First-principles data

Formula & Symmetry & Functional & Result \\
\hline
Y3Se2S & No. 71 & r2SCAN & unscreened plasma energy of free electrons 5.24 eV; least unscreened plasma energy over polarisations 3.54 eV; lowest plasmon 2.79 eV; width of clear window above plasmon 0.00 eV; plasmonic quality −ε1/ε2 at 633 nm 1.8; sunlight absorbed by an opaque piece 32 % \\
AgTi3Se6 & R-3 & r2SCAN & reflectance (450 nm) 29 %; reflectance (550 nm) 28 %; reflectance (633 nm) 36 %; reflectance (650 nm) 36 % \\
HfMnBa2Se5 & No. 36 & r2SCAN+rVV10 shifted to the HSE06 gap & refractive index at long wavelengths 2.58; electronic permittivity 6.64; refractive index at 589 nm 2.84; birefringence at long wavelengths 0.174; birefringence at 589 nm 0.225; onset of direct absorption at 1 per μm 1.82 eV \\
Ga4CoLa & No. 63 & r2SCAN & resistivity times mean free path along worst axis 38.7 ×10⁻¹⁶ Ω m² \\